DFT-PBEsol run on orthorhombic scandium indium nitride Sc₂InN₃ [#71], +1.2% biaxial strain in the (001) plane finished: static permittivity = 48.7
DFT-r2SCAN run on fluorite-type SrF₂, +1% biaxial strain in the (110) plane, other dimensions held finished: static permittivity = 7.0; vs experiment: unstrained SrF2 (Fm-3m): static permittivity = 6.6